DFT results

Within DFT (PBEsol), Cd₆STe₅ (P3̄m1, #164) is found to have a bulk modulus of 60 GPa.
GaAl2P3 (I-4m2) (+1.2% uniaxial strain along [001]) was studied in MACE-MPA-0+D3(BJ) (machine-learned potential), where its volume equals 20 Å³ per atom.